DFT results

With r2SCAN with HSE06 band edges, we obtain for Be_{Ge} in Ag2BeGeS4 in I-4 (remark: further charges may be stable) a unpaired electrons (charge 0) of 0.00, a unpaired electrons (charge -1) of 1 and a unpaired electrons (charge -2) of 0.00.
With r²SCAN, we obtain for V_{Zn}^0 in CdZn2S3 in Cc (Wyckoff position 4a at (0.0, 0.25, 0.5), Zn-rich limit) a formation energy of 4.46 eV.